Calculated properties

As2 Se1 Te2 [R-3m] by r2SCAN+D3(BJ) -> lattice constant a 3.948 Å, lattice constant c 29.40 Å, density 6.077 g/cm³, mean distance to the nearest neighbour 2.799 Å
Xe [Im-3m], pressurized to 2 GPa by HSE06+D3 -> lattice constant a 4.628 Å, density 4.399 g/cm³, mean distance to the nearest neighbour 4.008 Å, mean distance from the Xe site to its 8 nearest neighbours 4.008 Å [observed: Xe (fcc, Fm-3m) at ambient pressure: density 3.78 g/cm³]
Fe1 Ru2 Ti3 [P4/mmm], pressurized to 12 GPa by r²SCAN -> lattice constant a 2.984 Å, lattice constant c 8.932 Å, density 8.385 g/cm³, mean distance to the nearest neighbour 2.573 Å, shortest distance from Ru to its first shell of neighbours 2.598 Å, longest distance from Ru to its first shell of neighbours 2.603 Å
PdNb2Se6 [C2/m], -0.5% biaxial strain in the (100) plane by r2SCAN+D3(BJ) -> lattice constant a 12.53 Å, lattice constant b 3.364 Å, lattice constant c 10.39 Å, density 6.460 g/cm³, mean distance to the nearest neighbour 2.524 Å, shortest distance from Se to its first shell of neighbours 2.449 Å
CaCdOS [P63mc] by HSE -> lattice constant a 3.851 Å, lattice constant c 12.31 Å, density 4.215 g/cm³, mean distance to the nearest neighbour 2.286 Å, shortest distance from Ca to its first shell of neighbours 2.340 Å, longest distance from Ca to its first shell of neighbours 2.340 Å
Hf4 Mn5 Zr1 [P4/mmm], FM state by GGA-PBEsol -> lattice constant a 3.122 Å, lattice constant c 15.65 Å, density 11.76 g/cm³, mean distance to the nearest neighbour 2.703 Å
Hf4 Mg1 Ni6 Ti1 [Imm2], +1% (001) biaxial strain by r²SCAN -> lattice constant a 4.417 Å, lattice constant b 6.340 Å, lattice constant c 13.10 Å, density 10.31 g/cm³, mean distance to the nearest neighbour 2.591 Å, shortest distance from Ni to its first shell of neighbours 2.512 Å
Pd2 Sb1 Sc1 [Fm-3m] by r²SCAN -> lattice constant a 6.568 Å, density 8.898 g/cm³, mean distance to the nearest neighbour 2.844 Å, shortest distance from Pd to another atom 2.844 Å